Q: What does PBE give for Sr2MgIrO6 (Fm-3m) (-1% biaxial strain in the (111) plane)?
A: The V/N is 12.4 Å³ per atom.

Q: What does PBE give for an isolated sheet of MnNiP2S6 (+2% uniaxial strain along a shortest lattice vector)?
A: The mean nearest-neighbor separation is 2.147 angstrom, the out-of-plane distance between the outermost atoms is 3.165 angstrom, the shortest Mn nearest-neighbour distance is 2.594 angstrom, the distance from manganese to the furthest atom in its first coordination sphere is 2.626 angstrom and the in-plane lateral strain is -0.558 %.

Task: estimate the PBE result for GdBiV2O8 (I-4m2).
Answer: formation energy -2.50 eV per atom

Q: What does PET-OMat-S (machine-learned potential) give for an isolated sheet of WMoS4 (+2.25% biaxial strain in its plane)?
A: The lowest zone-centre optic mode frequency (negative when imaginary) is 137.8 cm-1.

Q: What does PBEsol give for In2AlAsSb2 (#156)?
A: The N(E) within ~0.2 eV of E_F is 0.045 states/eV per atom, the Hill shear modulus is 23.19 GPa, the Young's modulus E in the Hill approximation is 60.06 GPa, the C11 is 81.57 GPa, the C12 is 33.09 GPa and the C13 is 29.12 GPa.

Task: estimate the HSE06@PBE result for In4GaP4As (#8) (-2% biaxial strain in the (001) plane) (remark: doubtful: the k-mesh, or the interpolation on it, may be too coarse).
Answer: calculated band gap E_g 1.21 eV

Task: estimate the r²SCAN result for CdZnSSe (#156) (+0.75% biaxial strain in the (0001) plane).
Answer: out-of-plane strain normal to (0001) -0.556 %

Q: What does PET-OMat-S (machine-learned potential) give for V2PtNiSi4 (#6)?
A: The Hill shear modulus is 77.36 GPa and the Young's modulus E in the Hill approximation is 199.4 GPa.

Q: What does PBE give for Zr2CoSi2 (#12)?
A: The magnetization M is 0.00 Bohr magnetons per atom.

Q: What does B3LYP give for CsPbI3 (#127) (-4.5% biaxial strain in the (001) plane, other dimensions held)?
A: The calculated minimum direct band gap is 2.053 eV.

Q: What does LDA give for an isolated sheet of BiGaSeTe2?
A: The CBM depth below vacuum is 4.66 eV.

Task: estimate the PBEsol result for BaTiO3 (#6) (remark: doubtful).
Answer: lattice parameter a 3.967 angstrom, unit-cell edge length c 4.071 angstrom, mean nearest-neighbor separation 2.087 angstrom, shortest O nearest-neighbour distance 1.840 angstrom and distance from oxygen to the furthest atom in its first coordination sphere 2.000 angstrom